First-principles data

| crystal | space group | theory | Debye characteristic temperature from elastic data [K] |
|---|---|---|---|
| Ba2TeSe2S | P1 | DFT (PBEsol) | 156.6 |
| Cd2Sn2AsP3 | C2 | DFT (PBEsol) | 266.9 |
| Al5P4As | Imm2 | PET-OMAD-S (machine-learned potential) | 474.3 |
| Ni4AgIn | Cmmm | DFT (r2SCAN) | 332.2 |
| Pb3Zn2Se2Te3 | Cm | MACE-MPA-0 (machine-learned potential) | 110.4 |
| Cs2PbBr4 | C2/m | DFT (PBEsol) | 126.0 |
| Sr2MgZn | R3m | DFT (PBEsol) | 124.9 |
| Cu3VSe3Te | R3m | DFT (PBEsol) | 238.4 |
| CuAu2Ag6Sn3 | C2/m | PET-OMAD-S (machine-learned potential) | 160.2 |
| MgSc2Cu | P4/mmm | hybrid DFT (HSE06) | 406.7 |
| In2Ga2AsSb3 | Pmm2 | PET-OMat-S (machine-learned potential) | 215.6 |
| Ti2AgAl3 | Cmmm | hybrid DFT (HSE06) | 499.1 |